With DFT-LDA, we obtain for rhombohedral perovskite AlLaO$_{3}$ (remark: doubtful: it includes the strain energy of another functional's geometry) a formation energy of -3.66 eV/atom. Experiment gives it a formation enthalpy of -1801.6 kJ/mol (perovskite, 298 K). With DFT-LDA, we obtain for In$_{2}$Sc$_{3}$N$_{5}$ in I4/mmm, tetragonal a formation energy of -1.35 eV/atom.